Bi4Te5S [Cm] was studied in rev-vdW-DF2, where its formation energy per atom equals -0.23 eV/atom.
Within r2SCAN+U, Fe$_7$Si$_4$O$_{16}$ [P$\bar{1}$] is found to have a formation energy per atom of -2.22 eV/atom.
Within r2SCAN meta-GGA, Bi$_{15}$Mg$_{32}$SbO$_{72}$ [P3] is found to have a formation energy per atom of -2.06 eV/atom.
Within r2SCAN meta-GGA, Cu$_3$PSe$_2$S$_2$ [Pmn2$_1$] is found to have a formation energy per atom of -0.27 eV/atom.
Within HSEsol, Cu$_8$MgBe$_{15}$Ga$_8$Te$_{32}$ [P$\bar{4}$] is found to have a formation energy per atom of -0.45 eV/atom.
Ba$_4$(CN$_2$)N$_2$ [Pnma] was studied in r2SCAN meta-GGA, where its formation energy per atom equals -0.77 eV/atom.
Within optB86b-vdW, GeF$_4$ [I$\bar{4}$3m] is found to have a formation energy per atom of -2.41 eV/atom.
V$_2$IrB$_2$ [Pnnm] was studied in r2SCAN meta-GGA, where its formation energy per atom equals -0.76 eV/atom.
K2NaAu4 [R-3m] was studied in r2SCAN+rVV10, where its formation energy per atom equals -0.19 eV/atom.
Ce2MgCu2 [P4/mbm] was studied in r2SCAN meta-GGA, where its formation energy per atom equals -0.12 eV/atom.
Within r2SCAN meta-GGA, Ni$_6$CuZn$_3$ [P2$_1$/m] is found to have a formation energy per atom of -0.11 eV/atom.
Ba$_3$Ag$_4$Sn$_4$ [Immm] was studied in r2SCAN meta-GGA, where its formation energy per atom equals -0.44 eV/atom.
SmCsO2 [P6_3/mmc, No. 194] was studied in r2SCAN meta-GGA, where its formation energy per atom equals -2.82 eV/atom.
Within HSE06 hybrid DFT, LiTl$_5$O$_8$ [F$\bar{4}$3m] is found to have a formation energy per atom of -0.69 eV/atom.
Within r2SCAN meta-GGA, Rh$_3$Sn$_2$Si [P1] is found to have a formation energy per atom of -0.52 eV/atom.
ZrNbNi$_6$ [P$\bar{6}$m2] was studied in r2SCAN meta-GGA, where its formation energy per atom equals -0.35 eV/atom.
Sc$_5$Si$_2$Bi$_2$ [Cmce] was studied in r2SCAN meta-GGA, where its formation energy per atom equals -0.85 eV/atom.
Zr$_4$BN$_3$ [Cmcm] was studied in r2SCAN+rVV10, where its formation energy per atom equals -1.71 eV/atom.
Within r2SCAN+rVV10, La$_8$Ge$_3$Te$_4$S [R$\bar{3}$m] is found to have a formation energy per atom of -1.68 eV/atom.
KAgCO$_3$ [Ibca] was studied in r2SCAN meta-GGA, where its formation energy per atom equals -1.42 eV/atom.
ThOs4B4 [P42/n] was studied in r2SCAN meta-GGA, where its formation energy per atom equals -0.48 eV/atom.
Within r2SCAN meta-GGA, gamma-Nb$_4$N$_3$ is found to have a formation energy per atom of -1.14 eV/atom.
D8m Mo$_5$Si$_3$ was studied in r2SCAN meta-GGA, where its formation energy per atom equals -0.40 eV/atom. As measured, Mo5Si3 (I4/mcm) has a formation enthalpy of -285 kJ/mol, or -0.369 eV/atom (298 K).
HfZrN$_2$ [R$\bar{3}$m] was studied in r2SCAN+rVV10, where its formation energy per atom equals -2.01 eV/atom.